DFT results

[HSE06 hybrid DFT] Ni4Fe4CoPd5 (Pm) (remark: doubtful: it includes the strain energy of another functional's geometry): mixing energy relative to Ni2Fe2Co3 and Ni2Fe2Pd3 in the R3m structure = 2.983 meV per atom